Simulation summary

Hf₀.₅Zr₀.₅O₂ (polar orthorhombic, No. 29) doped with Nb on 6.25% of cation sites and N on 3.12% of anion sites, zero pressure, single Hf₁₅Zr₁₅Nb₂O₆₂N₂ SQS realization, uniform (no nucleation or domain walls) switching via Pbcm with through-plane O displacement past the cations by r2SCAN meta-GGA (remark: not checked against measurements) => transition-state energy for polarization switching, relative to the initial polar state 156.9 meV per formula unit, relative energy of the reversed state (initial state = 0, dopants not redistributed) 9.9 meV per formula unit, spontaneous polarization Ps (half the switched charge along c) 68.4 μC cm⁻²
HfO₂ (polar orthorhombic, No. 29) doped with Ta on 3.12% of cation sites and N on 1.56% of anion sites, fully relaxed, one Hf₃₁TaO₆₃N SQS, lowest unconstrained polarization switching pathway found for 32 f.u. by r2SCAN+rVV10 (remark: not checked against measurements) => transition-state energy for polarization switching, relative to the initial polar state 59.8 meV per formula unit
polar orthorhombic (Pca21) Hf₀.₅Zr₀.₅O₂ with Y on 6.25% of the cation sites and compensating vacancies on 1.56% of the O sites, (111) layer, -2% biaxial strain, one quasi-random Hf₁₅Zr₁₅Y₂O₆₃ structure, lowest polarization-inversion path found with no constraint on the path, 32 formula units by DFT (PBEsol) (remark: not checked against measurements) => transition-state energy for polarization switching, relative to the initial polar state 31.0 meV per formula unit
polar orthorhombic (Pca21) HfO2 with Te on 12.5% of the cation sites, stress-free, one quasi-random Hf28Te4O64 cell, uniform polarization reversal with oxygen crossing the cation planes, through Pbcm by DFT (PBEsol) (remark: not checked against measurements) => transition-state energy for polarization switching, relative to the initial polar state 176.1 meV per formula unit, relative energy of the reversed state (initial state = 0, dopants not redistributed) -0.6 meV per formula unit, spontaneous polarization Ps (half the switched charge along c) 75.0 μC cm⁻²
wurtzite GaN alloyed with Mg and Hf at 4.17% and 4.17% of the cation sites, respectively, 0 GPa, one Ga₄₄Mg₂Hf₂N₄₈ quasirandom supercell, spatially uniform +P to −P switching through P6_3/mmc by DFT (PBEsol) (remark: not checked against measurements) => transition-state energy for polarization switching, relative to the initial polar state 396.4 meV per formula unit, relative energy of the reversed state (initial state = 0, dopants not redistributed) 0.9 meV per formula unit, spontaneous polarization Ps (half the switched charge along c) 130.8 μC cm⁻²
charge-compensated Gd/Ti co-doped polar orthorhombic ZrO₂ (Pca2_1) with Gd on 12.5% and Ti on 6.25% of cation sites and vacancies on 3.12% of O sites, zero pressure, single Zr₂₆Gd₄Ti₂O₆₂ SQS realization, uniform (no nucleation or domain walls) switching via Pbcm with through-plane O displacement past the cations by DFT-LDA (remark: not checked against measurements; the polar phase is strongly distorted) => transition-state energy for polarization switching, relative to the initial polar state 140.0 meV per formula unit, relative energy of the reversed state (initial state = 0, dopants not redistributed) 45.0 meV per formula unit, spontaneous polarization Ps (half the switched charge along c) 71.1 μC cm⁻²
polar orthorhombic (Pca21) HfO2 with Be on 3.12% of the cation sites and compensating vacancies on 1.56% of the O sites, stress-free, one quasi-random Hf31BeO63 cell, uniform polarization reversal through the tetragonal structure by r2SCAN+rVV10 (remark: not checked against measurements; the tetragonal structure is distorted) => transition-state energy for polarization switching, relative to the initial polar state 57.6 meV per formula unit, relative energy of the reversed state (initial state = 0, dopants not redistributed) 6.5 meV per formula unit, spontaneous polarization Ps (half the switched charge along c) 50.5 μC cm⁻²
polar orthorhombic (Pca21) ZrO2 with Ca on 3.12% of the cation sites and compensating vacancies on 1.56% of the O sites, (111) film at +3% biaxial strain, one quasi-random Zr31CaO63 cell, lowest unconstrained path found for polarization reversal in 32 formula units by DFT (PBEsol) (remark: not checked against measurements) => transition-state energy for polarization switching, relative to the initial polar state 11.1 meV per formula unit